With r2SCAN, we obtain for InB6N4As3 (Imm2, #44) a distance from In to its farthest first-shell neighbor of 2.138 Å.
With PBEsol, we obtain for In4ZrTe4 (P-1, #2) (-1% uniaxial strain along [001]) a distance from In to its farthest first-shell neighbor of 3.836 Å and an average transverse strain of 0.337 %.
Calculations on Ni2In (Pnma, #62) (+0.5% uniaxial strain along [001]) with r2SCAN yield a distance from In to its farthest first-shell neighbor of 3.013 Å and an average transverse strain of -0.170 %.
Calculations on ordered In0.4Al0.6As0.6Sb0.4 (Imm2, #44) (+1.5% biaxial strain in the (001) plane) with HSE06 yield a distance from In to its farthest first-shell neighbor of 2.775 Å and an out-of-plane strain ε⊥ for the (001) orientation of -1.524 %.
With r2SCAN, we obtain for Sr6LiMgIn4 (C2/m, #12) (-0.5% uniaxial strain along [100]) a distance from In to its farthest first-shell neighbor of 3.573 Å.
With r2SCAN, we obtain for In4NAs3 (Pmm2, #25) (+0.75% biaxial strain in the (001) plane) a distance from In to its farthest first-shell neighbor of 2.611 Å and an out-of-plane strain ε⊥ for the (001) orientation of -0.910 %.
With r2SCAN, we obtain for ordered Rb2Al2.5In0.5 (Imm2, #44) a distance from In to its farthest first-shell neighbor of 2.904 Å.
With HSE06, we obtain for ordered In0.25Al0.75P0.25As0.75 (Pmm2, #25) a distance from In to its farthest first-shell neighbor of 2.600 Å.
With r2SCAN, we obtain for InBi (P-6m2, #187) (+2% uniaxial strain along [0001]) (remark: doubtful) a distance from In to its farthest first-shell neighbor of 3.607 Å.
With r2SCAN, we obtain for ordered In0.75Ga0.25As0.5Sb0.5 (Amm2, #38) a distance from In to its farthest first-shell neighbor of 2.800 Å.
Calculations on Ni3In2Te2 (C2/m, #12) (+1% biaxial strain in the (100) plane) with r2SCAN yield a distance from In to its farthest first-shell neighbor of 2.696 Å and an out-of-plane strain ε⊥ for the (100) orientation of -1.055 %.
With HSE06, we obtain for ordered In0.6Al0.4Sb0.6As0.4 (Cm, #8) (-2% biaxial strain in the (001) plane) a distance from In to its farthest first-shell neighbor of 2.808 Å and an out-of-plane strain ε⊥ for the (001) orientation of 1.650 %.
With r2SCAN, we obtain for CeLi2In (P4/mmm) (+4.5% shear strain between [001] and [100]) a distance from In to its farthest first-shell neighbor of 3.029 Å.
With r2SCAN, we obtain for IrIn2 (Fddd, #70) (-2.25% uniaxial strain along [100], other dimensions held) (remark: doubtful: the result may have an error that comes from the set-up or the analysis) a distance from In to its farthest first-shell neighbor of 3.149 Å.
Calculations on BiInSb2Te6 (Imm2) with r2SCAN yield a distance from In to its farthest first-shell neighbor of 3.221 Å.
Calculations on Mg2In4AlZnSn4 (I222) (-1% biaxial strain in the (010) plane) with r2SCAN yield a distance from In to its farthest first-shell neighbor of 3.311 Å and an out-of-plane strain ε⊥ for the (010) orientation of 0.567 %.
With r2SCAN+rVV10, we obtain for In2ZrSe3 (P21/m, #11) (-1.2% biaxial strain in the (010) plane) a distance from In to its farthest first-shell neighbor of 3.474 Å and an out-of-plane strain ε⊥ for the (010) orientation of 0.386 %.
Calculations on ordered In0.75Ga0.25S (Cm, #8) (+1% biaxial strain in the (100) plane) with r2SCAN+D3(BJ) yield a distance from In to its farthest first-shell neighbor of 2.771 Å and an out-of-plane strain ε⊥ for the (100) orientation of -0.669 %.
Calculations on In2GaBNP3 (P1, #1) (+2% biaxial strain in the (010) plane) with HSE06 yield a distance from In to its farthest first-shell neighbor of 2.683 Å and an out-of-plane strain ε⊥ for the (010) orientation of -1.356 %.
With r2SCAN, we obtain for AgAu5In4Sb4 (P-1, #2) (at 1.5 GPa) a distance from In to its farthest first-shell neighbor of 2.893 Å and a relative volume variation of -2.019 %.
With r2SCAN, we obtain for Sr4Ni3PdIn4 (Pm) (-2% biaxial strain in the (010) plane) a distance from In to its farthest first-shell neighbor of 2.872 Å and an out-of-plane strain ε⊥ for the (010) orientation of 2.301 %.
With PBEsol, we obtain for In4SiS4 (Cc, #9) (-1% uniaxial strain along [010]) a distance from In to its farthest first-shell neighbor of 3.674 Å and an average transverse strain of 0.414 %.
With r2SCAN, we obtain for In2ZnN (Cmcm) a distance from In to its farthest first-shell neighbor of 2.704 Å.
With r2SCAN, we obtain for InAl3N2As2 (Cm) (at 1.5 GPa) a distance from In to its farthest first-shell neighbor of 2.201 Å and a relative volume variation of -1.404 %.
Calculations on AuIn2 (Pnma, #62) (-2% biaxial strain in the (010) plane) with r2SCAN yield a distance from In to its farthest first-shell neighbor of 3.582 Å and an out-of-plane strain ε⊥ for the (010) orientation of 3.091 %.
Calculations on In2Te (Cmcm, #63) (at 2 GPa) with r2SCAN yield a distance from In to its farthest first-shell neighbor of 3.131 Å and a relative volume variation of -5.582 %.
Calculations on Ta3Ir2PdGaAlIn (Pm, #6) (-1.5% uniaxial strain along [001]) with r2SCAN yield a distance from In to its farthest first-shell neighbor of 3.019 Å and an average transverse strain of 0.512 %.
Calculations on Cu2CdIn2Se5 (Cm) (-0.8% biaxial strain in the (001) plane) with r2SCAN yield a distance from In to its farthest first-shell neighbor of 2.649 Å and an out-of-plane strain ε⊥ for the (001) orientation of 0.994 %.
Calculations on Ba2SnIn (Cm, #8) (-3% uniaxial strain along [100]) with r2SCAN yield a distance from In to its farthest first-shell neighbor of 2.938 Å and an average transverse strain of 0.837 %.
Calculations on wolframite InTaO4 (P2/c, #13) (-2% biaxial strain in the (010) plane) with r2SCAN yield a distance from In to its farthest first-shell neighbor of 2.241 Å and an out-of-plane strain ε⊥ for the (010) orientation of 2.172 %.
Calculations on ordered Al0.5In0.5Bi2Se4 (P2/m, #10) (-2% uniaxial strain along [100]) with r2SCAN yield a distance from In to its farthest first-shell neighbor of 2.837 Å and an average transverse strain of 0.915 %.
With HSE06+D3, we obtain for ordered Al0.25In0.75Br3 (C2, #5) (+0.8% biaxial strain in the (100) plane) a distance from In to its farthest first-shell neighbor of 2.697 Å and an out-of-plane strain ε⊥ for the (100) orientation of -0.299 %.